Calculated properties

Calculations on tetragonal NbTiSr2O6 (space group P4/mmm, #123) ((001) in-plane biaxial strain of +3%, no out-of-plane cell relaxation) with GGA-PBEsol yield a lowest zone-centre optic mode frequency (negative when imaginary) of 46.42 cm-1.
Calculations on Cs2O (space group R-3m) (-1% biaxial strain in the (0001) plane) with GGA-PBE yield a lowest zone-centre optic mode frequency (negative when imaginary) of 47.08 cm-1.